{"compound": "RbMgCl3", "space_group": "Pm-3m", "system": "Pb substituting for Mg, 1 in 7", "method": "DFT-HSE06", "remark": "doubtful: it includes the strain energy of another functional's geometry", "substitution energy E_sub [eV]": 2.73}
{"compound": "cubic MgIr2In", "space_group": "Fm-3m, no. 225", "system": "neutral In vacancy, 32 atoms/cell", "method": "DFT-r2SCAN", "avg. 1NN radial relaxation around the defect (+ outward, − inward) [Å]": -0.104, "largest host-atom relaxation distance [Å]": 0.104}
{"compound": "WSiC2", "space_group": "R3m", "system": "(11-20) surface, 7.7 Å film", "method": "DFT-PBEsol", "electronic DOS in a window of about ±0.2 eV centered on the Fermi energy [states/eV per atom]": 0.406}
{"compound": "cubic TaIrZn2", "space_group": "F-43m, no. 216", "system": "Ni substitutional on Zn (next to 4 Ir and 4 Zn), 1 of 16 replaced", "method": "r2SCAN+rVV10", "remark": "doubtful: the moment doesn't fit the electron count, so bands are partly filled on this k-mesh", "total spin moment per cell [μ_B]": 1.275, "largest atomic spin magnetic moment [μ_B]": 0.491}
{"compound": "orthorhombic aluminium niobate (AlNbO4)", "space_group": "P2_12_12, no. 18", "system": "neutral O vacancy (next to 1 Al and 2 Nb), 24 atoms/cell", "method": "DD-RSH-CAM", "calculated largest energy gap near the Fermi level [eV]": 2.898, "calculated electronic gap between occupied and empty levels [eV]": 1.648}
{"compound": "rhombohedral Hf4Zr3C7", "space_group": "R3m, no. 160", "system": "neutral C vacancy (site 5 of 7), 42-atom simulation cell, with respect to the elemental phases", "method": "DFT-r2SCAN", "ΔEf [eV]": 1.25}
{"compound": "CaHfNi2", "space_group": "P4/mmm", "system": "(110) surface, 9.1 Å film", "method": "DFT-r2SCAN", "⟨dNN⟩ [Å]": 2.620, "film thickness measured between the outermost atomic centers [Å]": 7.641, "min. internuclear distance [Å]": 2.484}
{"compound": "trigonal WMoSSe2Te", "space_group": "P3m1, no. 156", "system": "neutral Se-on-Te antisite defect (site 1 of 2), 48-atom simulation cell, with respect to the elemental phases", "method": "MACE-MPA-0+D3(BJ) (machine-learned potential)", "ΔEf [eV]": -1.09}
{"compound": "orthorhombic SrCo2O3", "space_group": "Cmmm, no. 65", "method": "BEEF-vdW", "net magnetization [μB/atom]": 0.53}
{"compound": "orthorhombic Ag2GeTe3", "space_group": "Cmc2_1, no. 36", "system": "(110) surface, 6.6 Å thick", "method": "DFT-r2SCAN", "calculated minimum direct energy gap [eV]": 1.224}
{"compound": "Pd5BiSe2", "space_group": "I4/mmm", "method": "r2SCAN-L", "electronic DOS in a window of about ±0.2 eV centered on the Fermi energy [states/eV per atom]": 0.513}
{"compound": "tetragonal Sr2Cu4GeP3", "space_group": "P-4m2, no. 115", "system": "neutral Sr vacancy, 40-atom simulation cell, with respect to the elemental phases", "method": "DFT-r2SCAN", "ΔEf [eV]": 3.81}
{"compound": "FeCoPt2", "space_group": "Pmmm", "system": "(110) surface, 6.5 Å film", "method": "DFT-PBEsol", "electron work function [eV]": 5.24}
{"compound": "Sr2SiO4", "space_group": "Fddd", "system": "(010) surface, 12.7 Å film", "method": "DFT-HSE06", "calculated VBM–CBM gap [eV]": 3.84}
{"compound": "hexagonal SrTiSn3", "space_group": "P6_3/mmc, no. 194", "system": "(11-20) surface, 10.4 Å thick", "method": "HISS", "calculated VBM–CBM gap [eV]": 0.00}
{"compound": "monoclinic Zn2Ga4SeS7", "space_group": "Pm, no. 6", "method": "rev-vdW-DF2", "average volume per atom [Å^3/atom]": 20.7}